ordered W$_{0.5}$Mo$_{0.5}$N (space group P$\bar{3}$m1)
functional: PET-OMat-S (machine-learned potential)
lowest ω$_{opt}$(Γ) (< 0 if imaginary): 131.8 1/cm

TaNb3S8 (space group Cmmm)
functional: GGA-PBEsol
lowest ω$_{opt}$(Γ) (< 0 if imaginary): 48.94 1/cm

FeCoNi2 (space group I-4m2)
functional: MACE-MPA-0 (machine-learned potential)
lowest ω$_{opt}$(Γ) (< 0 if imaginary): 181.8 1/cm

CoNiCu (space group P3m1)
functional: EAM (force field)
lowest ω$_{opt}$(Γ) (< 0 if imaginary): 108.1 1/cm

zinc metastannate (ZnSnO$_{3}$) (space group R3m), +2.4% biaxial strain in the (0001) plane, other dimensions held
functional: PET-MAD-S 1.6+D3(BJ) (machine-learned potential)
lowest ω$_{opt}$(Γ) (< 0 if imaginary): 126.5 1/cm

wurtzite SiGe (space group P63mc), -4.5% uniaxial strain along [11-20]
functional: vdW-DF-C09
lowest ω$_{opt}$(Γ) (< 0 if imaginary): 62.16 1/cm

alpha-aluminum fluoride (space group R$\bar{3}$c), +2% biaxial strain in the (0001) plane
functional: GGA-PBEsol
lowest ω$_{opt}$(Γ) (< 0 if imaginary): 48.35 1/cm
average high-frequency dielectric constant: 1.943
directionally averaged long-wavelength refractive index: 1.394
birefringence Δn (n$_{e}$ − n$_{o}$): 0.000
lab value: unstrained AlF3 (R-3c): refractive index 1.38 (average index)

ordered InP$_{0.25}$Sb$_{0.75}$ (space group P$\bar{4}$m2)
functional: PET-MAD-S 1.6 (machine-learned potential)
lowest ω$_{opt}$(Γ) (< 0 if imaginary): 40.84 1/cm

CuCd$_{2}$GaS$_{4}$ (space group I$\bar{4}$2m), -1.2% biaxial strain in the (100) plane
functional: GGA-PBE
lowest ω$_{opt}$(Γ) (< 0 if imaginary): 62.00 1/cm

antifluorite magnesium plumbide, -1% uniaxial strain along [110]
functional: EAM (force field)
lowest ω$_{opt}$(Γ) (< 0 if imaginary): 155.3 1/cm

iron disilicide (FeSi$_{2}$) (space group P4/mmm), -1.5% uniaxial strain along [100]
functional: PET-OMat-S (machine-learned potential)
lowest ω$_{opt}$(Γ) (< 0 if imaginary): 211.0 1/cm

Ti$_{3}$TaO$_{8}$ (space group P2/m)
functional: MACE-MPA-0 (machine-learned potential)
lowest ω$_{opt}$(Γ) (< 0 if imaginary): 60.29 1/cm

CsPbClBr$_{2}$ (space group P4/mmm)
functional: PET-OMAD-S (machine-learned potential)
lowest ω$_{opt}$(Γ) (< 0 if imaginary): -32.23 1/cm

LiBiCl$_{4}$ (space group C2/m)
functional: PET-MAD-S 1.6+D3(BJ) (machine-learned potential)
lowest ω$_{opt}$(Γ) (< 0 if imaginary): 64.78 1/cm

HfWO$_{4}$ (space group P4/mmm)
functional: BLYP
lowest ω$_{opt}$(Γ) (< 0 if imaginary): -124.9 1/cm

Mn$_{3}$Fe$_{3}$Pb$_{2}$ (space group P$\bar{6}$m2)
functional: PET-OMat-S (machine-learned potential)
lowest ω$_{opt}$(Γ) (< 0 if imaginary): 75.32 1/cm

RuIr3GeSi3 (space group R3)
functional: MACE-MPA-0 (machine-learned potential)
lowest ω$_{opt}$(Γ) (< 0 if imaginary): 77.17 1/cm

AlB2-type ZrB2 (space group P6/mmm)
functional: GGA-PBEsol
lowest ω$_{opt}$(Γ) (< 0 if imaginary): 461.9 1/cm

alpha-LiH$_{2}$N, at 6 GPa
functional: GGA-PBEsol
lowest ω$_{opt}$(Γ) (< 0 if imaginary): 136.3 1/cm
average high-frequency dielectric constant: 3.019
directionally averaged long-wavelength refractive index: 1.738

In2GaAs2Sb (space group P-3m1), -0.8% biaxial strain in the (0001) plane
functional: GGA-PBE
lowest ω$_{opt}$(Γ) (< 0 if imaginary): 52.47 1/cm

indium monoselenide (InSe), free-standing 2D crystal
functional: r²SCAN
lowest ω$_{opt}$(Γ) (< 0 if imaginary): 35.67 1/cm

TaNbO5 (space group Pm), +2.4% biaxial strain in the (001) plane
functional: PET-OMAD-S (machine-learned potential)
lowest ω$_{opt}$(Γ) (< 0 if imaginary): -314.9 1/cm

Ca2ZnBi2 (space group Ibam)
functional: PET-MAD-S 1.6 (machine-learned potential)
lowest ω$_{opt}$(Γ) (< 0 if imaginary): 50.77 1/cm

ordered Nb$_{0.25}$Ta$_{0.75}$ (space group P2/m)
functional: PET-OMAD-S (machine-learned potential)
lowest ω$_{opt}$(Γ) (< 0 if imaginary): 71.67 1/cm